Calculated properties

Formula  Symmetry  System  Theory  Remark  Formation energy E_f [eV]
ordered Sn0.125Ge0.75Si0.125  P3m1, trigonal  point defect v_Ge^{0} (site 2 of 6), relative to the pure elements, supercell of 32 atoms  PET-MAD-S 1.6 (machine-learned potential)  -  2.7
ordered PbS0.125Se0.375Te0.5  C2/m, monoclinic  point defect v_Te^{0} (site 1 of 2), relative to the pure elements, supercell of 32 atoms  PBEsol  -  2.1
Pb2SnS2Se  P3m1, trigonal  point defect v_Sn^{0}, +1% biaxial (0001) strain, 24-atom supercell, elemental reference states  PET-OMat-S (machine-learned potential)  -  1.5
Mg3Cd  P63/mmc  neutral Mg-on-Cd antisite, 24-atom cell, Cd-rich  PET-OMAD-S (machine-learned potential)  -  0.5
Sn2ZnO3  -  point defect Sn_Zn^{0} in a sheet, relative to the pure elements, supercell of 36 atoms  PBE  -  -0.1
C11b NbSi2  -  point defect Si_Nb^{0}, Si-rich limit, 27-atom supercell  PW91  doubtful: it includes the strain energy of another functional's geometry  2.3
ordered Ge0.25Si0.75O2  P-4, tetragonal  point defect v_O^{0} (next to 1 Ge and 1 Si), relative to the pure elements, supercell of 24 atoms  PBEsol  -  3.9
TaNb2CN2  P3m1, trigonal  point defect v_Ta^{0}, relative to the pure elements, supercell of 24 atoms  PBEsol  -  4.5